First-principles data

r²SCAN+SOC run on ordered VS0.5SeTe0.5 (P3m1) finished: density of states within about 0.2 eV of the Fermi level = 0.553 states/eV per atom, largest spin moment on one atom = 1.494 μB, largest orbital moment on one atom, in size = 0.037 μB
HSE12s run on GaB4P4Sb (Imm2) (remark: doubtful) finished: calculated smallest direct gap = 0.309 eV
DFT-PBEsol run on PtMn (P4/mmm), +2.25% biaxial strain parallel to (110), zero out-of-plane strain finished: magnetic moment = 0.00 μB per atom
DFT-PBEsol run on YNi2Ga (P6_3/mmc) finished: volume = 15.9 Å³ per atom
r²SCAN+D3(BJ)-ATM run on Na2MgSiS4 (I-42m) finished: static dielectric constant = 10.8
HSEsol run on Ag2NaAsSe4 (I-4) finished: electron effective mass = 0.17 electron masses
hybrid DFT (HSE06) run on CuAuSn (I4/mmm), under biaxial strain of +0.5% in the (001) plane finished: volume = 18.4 Å³ per atom
GAM run on K4BeAs2 (R-3m) (remark: doubtful) finished: mean electronic relative permittivity = 4.620, long-wavelength refractive index (mean over directions) = 2.149